Calculated properties

compound & space group & case & functional & remark & result \\
\hline
P21/c monoclinic phase of ZrO$_2$ with Ge dopants on 6.25% of cation sites and Ti co-dopants on 6.25% & - & unstressed, disorder represented by a single Zr$_{28}$Ge$_2$Ti$_2$O$_{64}$ quasirandom cell & HSE & not checked against measurements & shortest cell edge in the pseudocubic setting 5.109 Å; middle pseudocubic lattice parameter 5.127 Å; max(a$_{pc}$, b$_{pc}$, c$_{pc}$) 5.342 Å \\
amorphous In-Ga-Zn oxide (In:Ga:Zn = 3:2:1) & - & O atom (bonded to 1 In and 2 Ga; 3.91 Å from the defect) at interstitial H (charge +1; as a hydroxyl; nearest metals Ga at 2.4 Å, Zn at 2.4 Å, Zn at 2.6 Å, In at 2.6 Å and In at 2.7 Å) & LAK on r2SCAN geometries & such values missed their lab check; a learned potential made the glass & oxygen-17 quadrupolar coupling C_Q 4.15 MHz \\
monoclinic (P21/c) Hf0.5Zr0.5O2 with Ga on 12.5% of the cation sites and compensating vacancies on 3.12% of the O sites & - & clamped to the polar phase's (111) plane at +2% biaxial strain, in its own lowest orientation, one quasi-random Hf14Zr14Ga4O62 cell & DFT-LDA & not checked against measurements; the polar phase is strongly distorted & total energy difference with respect to the Pca2_1 ferroelectric film -3.6 meV per formula unit \\
cyclopentadienyltris(dimethylamino)zirconium adsorbed on the pristine Pd(111) surface & - & undissociated, 0.95 molecules/nm² & rev-vdW-DF2 & the same calculation in r2SCAN+rVV10 missed its lab check & adsorption energy, defined as E(adsorbate/surface) − E(surface) − E(free adsorbate) -2.66 eV \\
alpha-Al2O3 & R-3c & C on O's site next to Y on Al's site, charge 0, spin 1, about C1 symmetry & r2SCAN on HSE06 geometries & - & total spin population on the Al atoms 0.11 electrons; total spin population on the C atoms 1.47 electrons; total spin population on the O atoms 0.35 electrons; total spin population on the Y atoms 0.07 electrons \\
gaseous OsO2F2 & - & name: difluorodioxoosmium & binary-encounter-Bethe (BEB) theory on G0W0 levels//ωB97X-D3(BJ) & not checked against measurements & total electron ionization cross section at 12 eV 0.0877 Å²; total electron ionization cross section at 15 eV 0.375 Å²; total electron ionization cross section at 20 eV 1.97 Å²; total electron ionization cross section at 30 eV 4.97 Å²; total electron ionization cross section at 50 eV 8.05 Å²; total electron ionization cross section at 70 eV 9.25 Å² \\
4H-SiC & - & (Mg$_\text{Si}$ + H$_\text{i}$) complex, cubic-like Si lattice site (k), N↑ − N↓ = 2 at charge +1 and 1 at charge 0 (moments in μB), local-minimum but not lowest-energy structure at charge +1 & HISS & such values missed their lab check & FWHM at 0 K of the luminescence from electron capture by a centre of charge +1 0.40 eV \\
HfZrO$_4$ & Pc & (Al$_\text{Hf}$ + F$_\text{O}$) complex, polar orthorhombic phase, Hf and Zr in alternate (001) planes, charge +1, spin 1/2, on the O site with 2 Hf and 1 Zr at a mean 2.11 Å, about C1 symmetry, nucleus: O with 2 Zr at 2.04 to 2.16 Å and 1 Hf at 2.05 Å, 2.7 Å from the atom with the most spin & HSE & a lower, rearranged state exists & ¹⁷O A$_{iso}$ -12.2 MHz; ¹⁷O anisotropic HFCC A$_{aniso}$ (A∥ = A$_{iso}$ + 2A_aniso) -7.05 MHz; ¹⁷O C$_Q$ -1.42 MHz; asymmetry parameter η 0.38; N↑ − N↓ in the atom's Voronoi cell 0.039 electrons; spin-up minus spin-down s occupation in the atom's PAW sphere 0.002 electrons \\
Pt(MeCp)Me3 adsorbed on a free monolayer of WS2 & - & undissociated, 0.72 molecules/nm² & r2SCAN+rVV10 & not checked against measurements & adsorption energy, defined as E(adsorbate/surface) − E(surface) − E(free adsorbate) -0.56 eV \\
interfacial Pt in the Rh(111)/SiO$_2$(0001) coincidence interface (crystalline SiO$_2$, α-quartz structure, O-terminated) & - & substituting on the most compressed Rh site, one solute atom per 0.81 nm², matched at 13:4 surface cells, rotated by 13.9°, SiO$_2$ strained by -1.5% and -1.5% & r²SCAN & not checked against measurements; an idealized interface, with no sites tried inside the SiO2 & segregation energy relative to a substitutional site in bulk Rh (negative = favorable segregation) 0.44 eV \\
A-La$_2$O$_3$ & - & (N$_\text{O}$ + Si$_\text{La}$) complex, charge +3, spin 1/2, on the O site with 4 La at a mean 2.39 Å, about C1 symmetry, nucleus: N with 1 O at 1.36 Å, 1 Si at 1.82 Å and 2 La at 2.71 to 3.01 Å, part of the defect and with the most spin & HSE & - & nitrogen-14 hyperfine interaction tensor eigenvalue closest to zero -3.93 MHz; ¹⁴N A-tensor eigenvalue of intermediate magnitude -5.86 MHz; largest-magnitude principal component of the nitrogen-14 hyperfine interaction 95.7 MHz; part of the ¹⁴N hyperfine constant a$_{iso}$ due to core-electron spin polarization -33.2 MHz \\
B in an interstitial site of the (114) symmetric tilt grain boundary about [1-10] in C11b MoSi$_2$ & - & solute coverage of one atom per 0.81 nm² & r²SCAN & not checked against measurements; the host has moments that may be an artifact; the fracture surfaces are metastable & E$_{seg}$^FS (interstitial in bulk MoSi$_2$ → lowest-energy site on either fracture surface, negative = bound) -2.22 eV \\
Ir(CH$_2$CHCH$_2$)$_3$ on the (111) surface of iridium precovered with 5.6 NH species per nm² & - & 1.61 nm² of surface per periodic cell & optB88-vdW//rev-vdW-DF2 & the same calculation in rev-vdW-DF2 missed its lab check on clean surfaces; the layer has a lower arrangement that the search missed; the search may have missed a lower arrangement of the layer & energy of adsorption (negative = exothermic) -0.95 eV \\
ZrSiO$_4$ & I4$_1$/amd & Br diffusing interstitially, path: the lowest for long-range travel along one line, charge +1 & HSE & not checked against measurements & migration energy 0.25 eV \\
the reaction Sc(Me-amd)3* → Sc(CH3NC(CH3)NCH2)(Me-amd)2* + H* on Al/Sc-terminated Al3Sc(111) precovered with 2.5 CH3CH(CH2)CH3 per nm² & - & 2.03 nm² cell, Me-amd: N,N'-dimethylacetamidinate & harmonic transition-state theory on rev-vdW-DF2 & this method missed its lab check on clean surfaces' barriers; may be too fast, as any rise to the separated fragments isn't counted & log10 k$_f$(200 °C) in s⁻¹ 5.3; log10 k$_f$(300 °C) in s⁻¹ 6.7; log10 k$_f$(400 °C) in s⁻¹ 7.7; log10 of the reactive sticking probability at 300 °C, assuming no blocking by the layer -2.2 \\
elimination of one (CH$_3$)$_3$CN ligand from surface-bound Mo((CH$_3$)$_3$CN)2(N(CH$_3$)$_2$)2, leaving Mo((CH$_3$)$_3$CN)(N(CH$_3$)$_2$)2* and (CH$_3$)$_3$CN* on Mo(321) with a 5.4 Al/nm² precoverage & - & 1.67 nm² of surface per periodic cell & harmonic transition-state theory on r2SCAN+rVV10//rev-vdW-DF2 & the same calculation in rev-vdW-DF2 missed its lab check on clean surfaces' barriers; may be too fast, as any rise to the separated fragments isn't counted & log10 k$_f$(200 °C) in s⁻¹ 11.9; log10 k$_f$(300 °C) in s⁻¹ 12.3; log10 k$_f$(400 °C) in s⁻¹ 12.6; log10 γ at 300 °C, γ = reaction probability per gas-surface collision 0.0 \\
Os monomer on Fe(100) & - & - & RPBE & the same calculation in r2SCAN+rVV10 missed its lab check on metal adatoms & adsorption energy referenced to the isolated gas-phase atom (negative if bound) -5.888 eV \\
alpha-cristobalite SiO$_2$ (101) surface carrying 4.9 × 10¹⁴ single silanols/cm² & - & band of the Hf-O stretch of O bonded to Hf and Si (mixed with the Si-O stretch of O bonded to Hf and Si; one mode per cell) at the reacting site after the step Hf-O-H* + SiH3(NiPr2) → Hf-O-SiH3* + HNiPr2 (earlier: HfCl4 binds at O-H and loses Cl as HCl, then H2O replaces the grafted group's Cl with OH, releasing HCl (three times)), cell covering 1.6 square nanometres & r2SCAN+rVV10 & the product may have lower forms & average length of the stretching bonds 1.927 Å; interatomic force constant along the bond axis, from the Cartesian Hessian 21.5 eV/Å² \\
amorphous InGaZnO4 with 6.9 OH per nm² & - & surface Ga atom (bonded to 3 O, and to N of the adsorbate; 1.2 Å below the adsorbate-free surface's top heavy atom) beside intact adsorbed Ga(NMe2)3, coverage 0.86 per nm² & HSE06 ΔSCF on r2SCAN+rVV10 geometries & its lab check passed, but had no case like this; one small patch, and a learned potential made the glass; the surface is metastable, as it has a lower form; its calibration, in a metal, may not carry over; a bond of the surface opens & BE(Ga 2p3/2) relative to E$_{vac}$ of the surface prior to adsorption (single-line experimental calibration) 1122.32 eV \\
silicon segregated at the Cu(111)∥Al-terminated wz-AlN(0001) coincidence interface & - & one solute atom per 0.72 nm², with AlN strained -2.2% and -2.2% to fit a 13:9 surface-cell match at 13.9° rotation & r²SCAN & not checked against measurements; an idealized interface, with no sites tried inside the AlN; the conductor would break within itself first & E$_{seg}$^FS, solute from a bulk substitutional site in Cu to the Cu fracture surface (negative = binding) -0.43 eV \\
HF(aq) + Al(OH)$_2$(NHAlF(OH)(H$_2$O))(H$_2$O)(aq) → Al(OH)$_2$(NH$_2$)(H$_2$O)(aq) + AlF$_2$(OH)(H$_2$O)(aq) & - & un-ionized molecules at 1 M in pure water, without explicit solvation & DLPNO-CCSD(T)/CBS//B3LYP-D4 plus ωB97M-V/SMD solvation & checked against only a few measurements; the continuum hydrates HF too weakly & ΔG of reaction (25 °C) -93.5 kJ/mol \\
amorphous Ga-Zn-O with Ga:Zn = 1:5 & - & Zn atom (neighbours O at 1.83, 1.88 and 1.90 Å; nearest metal Zn at 2.90 Å; 2.32 Å from the defect) at an O vacancy (charge +2; the missing O was bonded to 4 Zn; nearest metals Zn at 1.9 Å, Zn at 2.0 Å, Zn at 2.3 Å, Zn at 2.4 Å and Ga at 2.9 Å) & LAK ΔSCF on r2SCAN geometries & not checked against measurements; a learned potential made the glass; without the cell's charged background, about 0.2 eV higher per unit of positive charge & core-electron binding energy shift ΔCEBE of Zn 2p from the Zn mean in the defect-free film 0.90 eV \\
W growth on W(110) by thermal ALD, half-cycle A: WCl$_5$, half-cycle B: H$_2$O & - & doses: 10 Pa for 2 s then 100 Pa for 10 s, with 5 s purges & a mean-field microkinetic model on optB88-vdW//rev-vdW-DF2 (worse than guessing on published processes) & this model missed its lab check; saturation is unsure, as dense layers rebuild the surface; no growth of W; that may be false, as this functional puts deposition too far uphill & net growth per cycle (GPC) of W at 100 °C 0.00 atoms/nm² \\
substoichiometric polar Pca2_1 HfO$_2$ with uncompensated oxygen vacancies occupying 1.56% of the O sublattice & - & (001) film, 0% biaxial strain, Hf$_{32}$O$_{63}$ supercell, uniform switching with O crossing the cation planes via Pbcm & r²SCAN & the same calculation in r2SCAN+rVV10 missed its lab check; real films switch at far lower fields & forward intrinsic coercive field (maximum-slope estimate from the switching path) 18.3 MV/cm; intrinsic E$_c$ from the steepest slope of the path (backward) 18.3 MV/cm \\